Calculated properties

NbRu3Ni2Al4 (Amm2) by r2SCAN+rVV10 -> formation energy from the elements -0.64 eV/atom
(010) SrCuMnTe3 surface (No. 11), 6.2 Å thin film by GGA-PBEsol -> DOS near EF (about ±0.2 eV) 0.353 states/eV per atom, spin polarization near EF 29.44 %, maximum spin magnetic moment on a single atom 3.871 μ_B
HfRuCoAl (No. 216), substitutional Zn on the Al site (Zn_{Al}), site fraction 1/8 by GGA-PBEsol -> DOS near EF (about ±0.4 eV) 0.391 states/eV per atom
KICl2 (No. 166), substitutional Se on the I site (Se_{I}), site fraction 1/7 by r2SCAN+D3(BJ)-ATM -> cell spin magnetic moment 1 μ_B, maximum spin magnetic moment on a single atom 0.529 μ_B
(101) Ti2Rh4Ni2B surface (No. 139), 4.4 Å thin film by r2SCAN+rVV10 -> surface energy γ 2.63 J m-2
vacancy-ordered double perovskite Rb2ZrCl6 (Fm-3m), (111) surface, 5.8 Å film by BEEF-vdW (remark: doubtful: it includes the strain energy of another functional's geometry) -> surface energy γ 0.13 J m-2
Pt7Cu5 (C2/m), (010) surface, 4.0 Å film by r²SCAN -> DOS near EF (about ±0.2 eV) 1.062 states/eV per atom
Ga4AlN2P3 (R3m), (11-20) surface, 3.6 Å film by HSE -> calculated band gap 3.24 eV
BaCo2Ga5 (Immm), (100) surface, 10.1 Å film by HSE -> DOS near EF (about ±0.2 eV) 0.457 states/eV per atom
Sc5SnBi4 (No. 87), substitutional Pb on the Bi site (Pb_{Bi}), site fraction 1/12 by HSE -> DOS near EF (about ±0.4 eV) 0.287 states/eV per atom
Ir2AuZn3 (No. 10) by r²SCAN -> cell parameter a 4.215 Å, lattice constant b 3.156 Å, lattice parameter c 6.689 Å, crystal density 15.29 g/cm^3, ⟨dNN⟩ 2.601 Å, mean bond length at the Au site for 14-fold coordination 2.823 Å
YCuMnTe3 (No. 63), free-standing 2D crystal, 2-layer-thick film by HSE -> magnetic moment per atom 0.83 μB per atom
SrMg2Zn2O5 (No. 12) by MACE-MPA-0 (machine-learned potential) (remark: doubtful: the cell and its end members may not have kept one structure) -> energy of mixing ΔE_mix (reference states: SrMg4O5 and SrZn4O5, both in space group C2/m) -27.13 meV atom⁻¹
Pt4Zn3Ga (No. 12), substitutional Tl on the Ga site (Tl_{Ga}), site fraction 1/4 by GGA-PBEsol -> substitution energy 1.97 eV
CaNb2O6 (C2/m), (010) surface, 7.6 Å film by HSE -> calculated band gap 5.29 eV
(010) Cd2HgS2Se surface (No. 44), 8.4 Å thin film by HSEsol -> calculated band gap 1.82 eV
Ti3SiO8 (No. 8), substitutional Hf on the Ti site (Hf_{Ti}) (5-fold site), site fraction 1/9 by HSE -> cell parameter a 11.93 Å, lattice constant b 3.672 Å, lattice parameter c 6.460 Å, average distance from the dopant site to its 5 nearest neighbors 2.003 Å, ΔV/V (per-atom volumes) 2.333 %
(11-20) CsBr3 surface (No. 166), 12.8 Å thin film by LDA -> EA 4.65 eV
Na2CdGeSe4 (No. 82) by DD-r2SCANH -> calculated widest band gap in the vicinity of the Fermi level 3.203 eV, calculated energy gap between occupied and unoccupied states 3.203 eV
CuZrP2 (No. 129), substitutional Mn on the Cu site (Mn_{Cu}), site fraction 1/8 by r²SCAN -> cell parameter a 3.599 Å, lattice parameter c 9.341 Å, average distance from the dopant site to its 8 nearest neighbors 2.494 Å, ΔV/V (per-atom volumes) 0.333 %
(10-10) ZrCoGa surface (No. 189), 7.9 Å thin film by GGA-PBEsol -> DOS near EF (about ±0.2 eV) 0.951 states/eV per atom
(11-20) CoNiCu2 surface (No. 166), 6.2 Å thin film by r²SCAN -> DOS near EF (about ±0.2 eV) 0.737 states/eV per atom, spin polarization near EF -60.59 %, maximum spin magnetic moment on a single atom 2.056 μ_B
Rb4CdZnSn2 (No. 12), substitutional Cu on the Zn site (Cu_{Zn}), site fraction 1/4 by r²SCAN -> cell spin magnetic moment 0.903 μ_B, maximum spin magnetic moment on a single atom 0.084 μ_B
FeCo5Ga4 (No. 123) by r²SCAN (remark: doubtful) -> C13 149.8 GPa, C33 279.9 GPa, C44 125.7 GPa, maximum spin magnetic moment on a single atom 3.054 μ_B, VRH Poisson's ratio 0.291, longitudinal wave velocity of the polycrystalline aggregate 5.870 km s⁻¹